Simulation summary

Within DFT (LDA), 4H-SiC in P6_3mc, no. 186 (started as P63mc) (remark: doubtful: it includes the strain energy of another functional's geometry) is found to have a total energy with respect to the R3m structure of -0.10 meV atom⁻¹.